Task: estimate the r2SCAN+U result for Ba2Fe2GeO7 in P212121.
Answer: magnetic moment 0.00 μB/atom

Q: What does r²SCAN give for N<sub>3</sub>Ta<sub>2</sub>V in P-62m?
A: The magnetic moment is 0.00 μB/atom.

Task: estimate the r2SCAN+rVV10 result for AlAs<sub>2</sub>CuRb<sub>2</sub> in Ibam.
Answer: magnetic moment 0.00 μB/atom

Task: estimate the r2SCANh result for B<sub>4</sub>N<sub>4</sub>O<sub>2</sub>Ti in P-1.
Answer: magnetic moment 0.00 μB/atom